At the r2SCAN with HSE06 band edges level, hydrogen at an interstitial site in monoclinic Cu2TiSe3 (C2/m) shows an unpaired electron count at charge +1 of 0.00, an unpaired electron count at charge 0 of 1 and an unpaired electron count at charge -1 of 0.00.